Simulation summary

N2H4* on Ir(211) with C5H5 preadsorbed at 1.6 nm⁻², 1.82 nm² surface supercell; optB88-vdW//rev-vdW-DF2 (remark: the same calculation in rev-vdW-DF2 missed its lab check on clean surfaces); surface binding energy of the adsorbate, E_b (negative if bound) -1.57 eV